We ran r2SCAN with HSE06 band edges on an Au(Al) center in zinc-blende aluminum phosphide (F-43m) (remark: a further charge may be stable) and found that its highest stable charge is 1 e and its lowest stable charge is -2 e. When the etch step *TiCl + HCl(g) → *TiCl-Cl + H (on 1 O) (HCl splitting its H-Cl bond; once the site has reacted with 1 HCl) on bare anatase TiO2(001) surface (1.28 nm^2 surface supercell) is calculated with r2SCAN+rVV10 (remark: the saddle covers only a later part of the step; the surface is metastable, as it has a lower form), the Bader charge of the reacting Ti atom at the transition state is 2.30 e, the Bader charge of the reacting O atom at the transition state is -1.14 e, the Bader charge of the reacting Cl atom at the transition state is -0.45 e and the Bader charge of the reacting H atom at the transition state is 0.43 e. When Zn at the Σ7 (321)[-111] symmetric tilt grain boundary in fcc Ir (1.21 solute atoms per nm²) is calculated with r²SCAN (remark: this method missed its lab check), the segregation energy from its most stable site in bulk Ir (negative if bound) (most stable site) is -0.14 eV. We ran r²SCAN on dissolved Li in RhSi (Pnma) (rich limits set by the pure elements or spontaneous vacancies, ignoring other compounds) (remark: not checked against measurements) and found that its equilibrium activation energy of diffusion as an interstitial, from its most stable site (Rh-rich) is 2.26 eV and its equilibrium activation energy of diffusion as an interstitial, from its most stable site (Si-rich) is 2.22 eV. We ran TASK on H interstitial near the amorphous Y2O3/amorphous SiO2 interface (z = 3.9 Å into a-SiO2 (z = 0 at interface 1), nearest bonded atoms 1 O at q = +1 and 1 Si at q = -1) (remark: one site in one model; its depth differs with its charge; the same calculation in HSE06 missed its lab check) and found that its effective correlation energy U (charge 0) is -0.46 eV. When an added F atom (bonded to 1 Al at 1.78 Å; 0.5 Å into the amorphous Al2O3 from the interface at the Ga face (0001) of GaN) at an O vacancy with added 2 F (charge 0; 0.7 Å into the amorphous Al2O3 from the interface at the Ga face (0001) of GaN) in a stack of GaN(0001)–Al2O3 interface structure is calculated with r2SCAN ΔSCF on HSE06 geometries (remark: atoms' shifts narrowly missed their lab check; one small model of the interface; the glass has partly ordered), the core-level F 1s binding energy (from the valence band maximum of GaN, calibrated to one measured line) is 683.83 eV. We ran ωB97M-V/SMD//B3LYP-D4 on the aqueous cleavage of the Ge-O bond of Ge(OH)3-OGe(OH)3 (a cluster model of GeO2) by F⁻ (2 further explicit waters, etchant at 1 mol/L, associative path) (remark: this method missed its lab check) and found that its gas-phase electronic part of the Gibbs energy barrier at 25 °C is 64.9 kJ/mol, its continuum solvation part of the Gibbs energy barrier at 25 °C is -4.3 kJ/mol, its zero-point part of the Gibbs energy barrier at 25 °C is -3.5 kJ/mol, its thermal enthalpy part of the Gibbs energy barrier at 25 °C is -1.5 kJ/mol and its entropic (-TΔS) part of the Gibbs energy barrier at 25 °C is 2.1 kJ/mol. When inward diffusion of P at the Si/Ti-terminated C54-TiSi2(131) surface (axes a < b < c, 1.4 P atoms/nm², from its most stable site on the surface to that up to 2.15 Å deep) is calculated with RPBE on rescaled rev-vdW-DF2 geometries (remark: not checked against measurements; the saddle leads to a state with a displaced host atom), the overall barrier (without zero-point energy) is 3.88 eV. When the recoil ejection of Cu from the surface of surface obtained by adding 13.7 O atoms per nm² to bare Cu(111) (kick along the outward normal to Cu, 4 Cu-Cu and 2 Cu-O bonds to the surface, 0.93 Å below the highest atom, 0.66 nm² cell at 0 K) is calculated with RPBE on r2SCAN geometries (remark: the same calculation in r2SCAN missed its lab check on differences between elements' cohesive energies; may be of another electronic state than r2SCAN's), the frozen-atom removal energy (to take neutral Cu far away with every atom frozen) is 3.67 eV. When an O atom (in H5O3Si2; bonded to O and Si; accepting an H bond from O) of the adsorbed product of the step O-SiH2(SiH3)* + O3 → O-SiH(SiH3)(OOOH)* (earlier: Si3H8 binds at O-H and loses SiH3 as SiH4) on SiO2(101) (α-cristobalite, single SiOH: 4.9 nm⁻²) (adsorbate coverage of 0.61 per nm²) is calculated with r2SCAN ΔSCF on r2SCAN+rVV10 geometries (remark: its lab check passed, but had no case like this; the product may have lower forms), the initial-state part of the O 1s shift (relative to the substrate's own line) is 1.15 eV. When the gas-phase dissociative ionization e⁻ + Cr(CO)5(NCMe) → Cr(CO)4(NCMe) + CO⁺ + 2 e⁻ (NCMe: acetonitrile) is calculated with ωB97M-V//ωB97X-D3(BJ) (remark: not checked against measurements), the thermochemical threshold energy at 0 K is 15.66 eV. When an ordered monolayer of C6H6O (R-OH → RO* + ½ H2, R = phenyl) on clean gold (111) surface (packing density 3.92 molecules/nm², 2 per supercell) is calculated with BEEF-vdW on rev-vdW-DF2 geometries (remark: this kind of calculation missed its lab check; such changes were mostly too negative; without the herringbone reconstruction), the change in work function on coating is -0.40 eV. When Ga on Ge's site next to a vacancy of Ge in diamond-cubic Ge (Fd-3m) (at the measured lattice, charge 0, spin 1/2, about Cs symmetry, nucleus: Ge with 4 Ge at 2.45 to 2.48 Å, 5.91 Å from the atom with the most spin, mean of 2 alike) is calculated with HSE06 (remark: sensitive to the k-mesh), the net spin on the atom (in its Voronoi cell) is 0.029 electrons, the net s spin on the atom (in its PAW sphere) is 0.005 electrons and the net p spin on the atom (in its PAW sphere) is 0.013 electrons. We ran rev-vdW-DF2 on r2SCAN+rVV10 geometries on the reaction Ge-Ge + H2 → Ge-H + H-Ge of one molecule with one Ge-Ge bond in amorphous-phase GeSe (at a 2.55 Å bond chosen as representative, where the Ge under attack is bound to 2 Se and 2 Ge and the departing Ge to 3 Se and 1 Ge, the latter's back bonds at 105°, 115° and 132° to the bond) (remark: barely checked against measurements; a learned potential made the glass; other bonds change too; probably about 0.2 eV too low, to judge by coupled cluster on molecules; includes a lasting rearrangement of the glass; a higher saddle may lie on the way) and found that its transition-state energy (relative to the free gas and the empty glass) is 1.32 eV. We ran rev-vdW-DF2 on the band of the rock of CH3 bonded to Si (the highest in wavenumber of 3 such; 3 modes per cell) at the reacting site after the step O-H* + SiMe3(NMe2) → O-SiMe3* + HNMe2 on O-terminated TiN(111) (a full O layer at the next N sites) with H on 1/3 of the O atoms (supercell cross-section 0.9 nm²) (remark: such values missed their lab check in r2SCAN+rVV10; an idealized termination; the product may have lower forms) and found that its harmonic wavenumber (intensity-weighted mean) is 851 cm-1. When scandium trialuminide (Al3Sc) (Pm-3m) (L12 structure, tension along [111] at a constant pressure of 8 GPa, other stresses relaxed, stress and strain taken relative to the hydrostatic state) is calculated with r²SCAN, the transverse strain (along [1-10], at 1% tensile strain) is -0.2 %, the transverse strain (along [1-10], at 2.5% tensile strain) is -0.4 %, the transverse strain (along [1-10], at 5% tensile strain) is -0.7 %, the transverse strain (along [1-10], at 7.5% tensile strain) is -1.0 %, the transverse strain (along [1-10], at 10% tensile strain) is -1.2 % and the transverse strain (along [1-10], at 12.5% tensile strain) is -1.4 %. We ran r2SCAN ΔSCF on r2SCAN+rVV10 geometries on a Br atom (no bond to the surface; accepting 4 H bonds from N) of reacted HBr (split into Br (with no bond to the surface) and H (on N)) on NH2/H-terminated AlN(10-10) (one NH2 on each top-layer Al, one H on each top-layer N) (adsorbate coverage of 1.08 per nm²) (remark: its lab check passed, but had no case like this; other products may be lower) and found that its core-level Br 3d5/2 binding energy (from the vacuum level of the adsorbate-free surface, calibrated to one measured line) is 71.70 eV. When an Au(Nb) center in ζ-niobium(V) oxide is calculated with HSE06 (remark: a further charge may be stable), the highest stable charge is 4 e and the lowest stable charge is -4 e. When the step [Si(O)(OSiH3)3]⁻ + H2O → [Si(O)(OH)(OSiH3)2]⁻ + SiH3(OH) in aqueous medium (undissociated species, c = 1 mol/L, pure H2O as implicit solvent only) is calculated with DLPNO-CCSD(T)/CBS//B3LYP-D4 plus ωB97M-V/SMD solvation (remark: checked against only a few measurements), the Gibbs energy of reaction at 25 °C is 9.6 kJ/mol. When gaseous Sn(CH3)2F2 is calculated with ωB97X-D3(BJ), the dipole moment is 4.37 D. When a 3-atom gold cluster supported on clean CoSi2(111) with Si-Co-Si trilayer termination (most stable configuration found, no reaction with the surface) is calculated with r2SCAN+rVV10 (remark: this method missed its lab check), the binding energy per atom against isolated adatoms (positive if bound) is -0.35 eV, the energy to detach one atom as an isolated adatom is -0.37 eV, the energy per atom relative to the bulk metal is 0.01 eV and the binding energy per atom against free atoms (positive if bound) is 3.81 eV. When the band of the Si-O stretch of OH bonded to Si (mixed with the bend of OH bonded to Si; motion of the slab's own bonds; the higher in wavenumber of 2 such; one mode per cell) at the reacting site before the step O-H* + Hf(NMe2)4 → O-Hf(NMe2)3* + HNMe2 on Si0.5Ge0.5(100), with OH on each dimer's Si and H on its Ge, on alternate sides of the row (1.2 nm² cell) is calculated with rev-vdW-DF2 (remark: not checked against measurements; one random arrangement of the alloy), the infrared intensity (per cell, field normal to the surface) is 2.0 km/mol. We ran HSE06 on r2SCAN+rVV10 geometries on polar orthorhombic (Pca21) HfO2 with Ba on 3.12% of the cation sites and Mo on 3.12% of the cation sites (no applied stress, one quasirandom Hf30BaMoO64 supercell, single-domain homogeneous reversal, Pbcm-mediated, O crossing from one side of the cation planes to the other) and found that its calculated band gap (at the transition state) is 2.80 eV. When the Nb(Zr)-V(O) complex in monoclinic zirconium dioxide (P21/c) (charge +2, spin 1/2, on the O site with 3 Zr at a mean 2.09 Å, about C1 symmetry, nucleus: O with 1 Nb at 2.12 Å and 3 Zr at 2.16 to 2.30 Å, 2.12 Å from the atom with the most spin) is calculated with HSE06, the net p spin on the atom (in its PAW sphere) is 0.012 electrons.